orthorhombic PuCu6Al6 [Immm] by r2SCAN => plasma frequency 3.90 eV, r.m.s. Fermi speed 4.70 ×10⁵ m/s, figure of merit ρ0λ 18.0 ×10⁻¹⁶ Ω m², lowest free-carrier plasma energy 3.29 eV, ħω_p (max) 4.76 eV, resistivity scaling figure of merit ρλ for the best axis 13.4 ×10⁻¹⁶ Ω m²
rhombohedral TiVS3 [R-3] by r2SCAN => magnitude of the V quadrupole coupling constant 0.649 MHz, highest V NQR frequency 0.139 MHz, Vzz(S) -3.14 ×10²¹ V/m², EFG asymmetry parameter η at the S site 0.21, magnitude of the S quadrupole coupling constant 5.27 MHz, highest S NQR frequency 2.65 MHz